DFT results

zinc blende BN, Be atom occupying a B lattice site next to a C atom occupying a N lattice site, charge -1, spin 1/2, about C3v symmetry, nucleus: B with 4 N at 1.55 to 1.57 Å, 3.83 Å from the atom with the most spin, mean of 3 alike
functional: DD-PBE0 on HSE06 geometries
isotropic ¹¹B hyperfine coupling a: 3.31 MHz
axial ¹¹B hyperfine coupling b (A∥ = a + 2b): 1.00 MHz
quadrupole coupling eQVzz/h of ¹¹B: -0.18 MHz
net spin on the atom (in its Voronoi cell): 0.005 electrons